Computed values

rev-vdW-DF2 run on alpha-cristobalite SiO2 (101) surface carrying 4.9 × 10¹⁴ single silanols/cm², band of the bend of OH bonded to Si (mixed with the Si-O stretch of OH bonded to Si; motion of the slab's own bonds; 2 modes per cell) at the reacting site after the step O-Mo(NMe2)3* → O-MoH(NMe2)2* + MeN=CH2 (earlier: Mo(NMe2)4 binds at O-H and loses NMe2 as HNMe2), 1.6 nm² surface cell (remark: not checked against measurements; the product may have lower forms) finished: surface-normal component of the infrared intensity per cell = 33 km/mol